DFT results

formula & space group & case & theory & result & expt. \\
\hline
Mg₃B₄O & No. 166 & spin-orbit: if heavy & isotropic Eliashberg theory in r2SCAN & superconducting transition temperature from isotropic Eliashberg theory 18.6 K & - \\
Cu₃Si & No. 194 & - & isotropic Eliashberg theory in r2SCAN & superconducting transition temperature from isotropic Eliashberg theory 0.0 K & - \\
Ca₄ZnSi₇ & No. 187 & spin-orbit: if heavy & isotropic Eliashberg theory in r2SCAN & superconducting transition temperature from isotropic Eliashberg theory 12.5 K & - \\
Pd₁₂P₂H₅ & No. 99 & spin-orbit: if heavy & isotropic Eliashberg theory in r2SCAN & superconducting transition temperature from isotropic Eliashberg theory 13.0 K & - \\
RhSn₃ & No. 64 & spin-orbit: if heavy & Eliashberg theory (on r2SCAN's linear response, with PBEsol's spin-orbit correction) & superconducting transition temperature from isotropic Eliashberg theory 0.2 K; superconducting transition temperature from anisotropic Eliashberg theory in r2SCAN, including any correction for spin-orbit coupling 0.3 K; electron-phonon interaction constant λ 0.40; α²F-weighted log-average phonon energy from r2SCAN, including any correction for SOC 10.7 meV; electronic heat capacity coefficient calculated with r2SCAN, after any correction for spin-orbit interaction 3.82 mJ/(mol K²); clean-limit London penetration depth (r2SCAN, with any spin-orbit correction) 67 nm & - \\
TmTa₂B₆ & No. 191 & - & isotropic Eliashberg theory in r2SCAN & superconducting transition temperature from isotropic Eliashberg theory 0.5 K & - \\
Ti₂Nb₂V₃Zn₅ & No. 187 & - & isotropic Eliashberg theory in PBEsol & superconducting transition temperature from isotropic Eliashberg theory 0.9 K & - \\
LaCuGe₃ & No. 107 & - & isotropic Eliashberg theory in r2SCAN & superconducting transition temperature from isotropic Eliashberg theory 1.8 K & - \\
CaCu₂Si₂ & No. 139 & - & isotropic Eliashberg theory in PBEsol & superconducting transition temperature from isotropic Eliashberg theory 0.0 K & - \\
TlSn₂AsTe₂ & No. 164 & spin-orbit: if heavy & Eliashberg theory (on r2SCAN's linear response, with PBEsol's spin-orbit correction) & superconducting transition temperature from isotropic Eliashberg theory 4.5 K; superconducting transition temperature from anisotropic Eliashberg theory in r2SCAN, including any correction for spin-orbit coupling 4.5 K; electron-phonon interaction constant λ 0.90; α²F-weighted log-average phonon energy from r2SCAN, including any correction for SOC 8.3 meV; electronic heat capacity coefficient calculated with r2SCAN, after any correction for spin-orbit interaction 11.32 mJ/(mol K²); clean-limit London penetration depth (r2SCAN, with any spin-orbit correction) 85 nm & - \\
ScMgRuH₆ & No. 216 & spin-orbit: if heavy & isotropic Eliashberg theory in r2SCAN & superconducting transition temperature from isotropic Eliashberg theory 33.4 K & - \\
InSnBi & No. 160 & - & isotropic Eliashberg theory in r2SCAN & superconducting transition temperature from isotropic Eliashberg theory 7.2 K & - \\
TaTcSi & P-62m & spin-orbit: if heavy & Eliashberg theory (on r2SCAN's linear response, with PBEsol's spin-orbit correction) & superconducting transition temperature from isotropic Eliashberg theory 15.8 K; superconducting transition temperature from anisotropic Eliashberg theory in r2SCAN, including any correction for spin-orbit coupling 18.2 K; electron-phonon interaction constant λ 1.17; α²F-weighted log-average phonon energy from r2SCAN, including any correction for SOC 17.7 meV; electronic heat capacity coefficient calculated with r2SCAN, after any correction for spin-orbit interaction 12.93 mJ/(mol K²); clean-limit London penetration depth (r2SCAN, with any spin-orbit correction) 108 nm & - \\
HgPd2Se3 & P-3m1 & spin-orbit: if heavy & Eliashberg theory (on r2SCAN's linear response, with PBEsol's spin-orbit correction) & superconducting transition temperature from isotropic Eliashberg theory 0.0 K; superconducting transition temperature from anisotropic Eliashberg theory in r2SCAN, including any correction for spin-orbit coupling 0.0 K; electron-phonon interaction constant λ 0.23; α²F-weighted log-average phonon energy from r2SCAN, including any correction for SOC 9.7 meV; electronic heat capacity coefficient calculated with r2SCAN, after any correction for spin-orbit interaction 2.57 mJ/(mol K²); λ × mean-squared phonon energy from r2SCAN (SOC correction included, if any) 42 meV² & - \\
EuGe2-type BaSi₂ & - & - & isotropic Eliashberg theory in PBEsol & superconducting transition temperature from isotropic Eliashberg theory 0.3 K & superconducting temperature 6.8 K (EuGe2 type, high-pressure-synthesised form) \\
Zr2CO & I41/amd & - & isotropic Eliashberg theory in r2SCAN & superconducting transition temperature from isotropic Eliashberg theory 6.7 K & - \\
HfTi₃N₄ & No. 221 & spin-orbit: if heavy & Eliashberg theory (on r2SCAN's linear response, with PBEsol's spin-orbit correction) & superconducting transition temperature from isotropic Eliashberg theory 13.9 K; superconducting transition temperature from anisotropic Eliashberg theory in r2SCAN, including any correction for spin-orbit coupling 14.4 K; electron-phonon interaction constant λ 0.87; α²F-weighted log-average phonon energy from r2SCAN, including any correction for SOC 27.5 meV; electronic heat capacity coefficient calculated with r2SCAN, after any correction for spin-orbit interaction 14.69 mJ/(mol K²); intrinsic London penetration depth 35 nm & - \\
YAu₂Si₂ & No. 139 & spin-orbit: if heavy & Eliashberg theory (on r2SCAN's linear response, with PBEsol's spin-orbit correction) & superconducting transition temperature from isotropic Eliashberg theory 0.3 K; superconducting transition temperature from anisotropic Eliashberg theory in r2SCAN, including any correction for spin-orbit coupling 0.4 K; electron-phonon interaction constant λ 0.43; α²F-weighted log-average phonon energy from r2SCAN, including any correction for SOC 12.5 meV; electronic heat capacity coefficient calculated with r2SCAN, after any correction for spin-orbit interaction 4.34 mJ/(mol K²); clean-limit London penetration depth (r2SCAN, with any spin-orbit correction) 48 nm & - \\
W2Tc5Ge2 & I4mm & - & isotropic Eliashberg theory in r2SCAN & superconducting transition temperature from isotropic Eliashberg theory 3.5 K & - \\
YZr₂N₃ & No. 123 & spin-orbit: if heavy & isotropic Eliashberg theory in r2SCAN & superconducting transition temperature from isotropic Eliashberg theory 11.1 K & - \\
CoNi₃Si₈ & No. 221 & - & isotropic Eliashberg theory in r2SCAN & superconducting transition temperature from isotropic Eliashberg theory 0.0 K & - \\
Ni3Be2Si4 & Imm2 & - & isotropic Eliashberg theory in PBEsol & superconducting transition temperature from isotropic Eliashberg theory 4.0 K & - \\
Mo₂Tc & No. 131 & - & isotropic Eliashberg theory in r2SCAN & superconducting transition temperature from isotropic Eliashberg theory 16.2 K & - \\
Nb₂Ru₆B & No. 225 & spin-orbit: if heavy & isotropic Eliashberg theory in r2SCAN & superconducting transition temperature from isotropic Eliashberg theory 0.7 K & - \\